Simulation summary

Crystal & System & Theory & Shortest Te–N bond length (central atom to ligand) [Å] & max. central atom-ligand distance d(Te-N) [Å] & Bond angle ∠(N–Te–N) [deg] \\
\hline
gaseous Te(NCO)2⁺ & doublet, cation of: bis(isocyanato)tellurium & ωB97X-D3(BJ) & 1.914 & 1.927 & 97 \\
gaseous Te(NH2)(NEtMe)⁻ & doublet, anion of: amido(ethylmethylamido)tellurium & ωB97X-D3(BJ) & 2.216 & 2.235 & 152 \\